atomic Cl adsorbed on Si-terminated tetragonal MoSi2(112) precovered with 6.5 Br per nm², 1.24 nm² cell by rev-vdW-DF2 (remark: the surface itself rearranges; the layer has a lower arrangement that the search missed) → shortest interfacial Cl–Si bond, adsorbate Cl to surface Si 2.19 Å, shortest interfacial Cl–Mo bond, adsorbate Cl to surface Mo 2.58 Å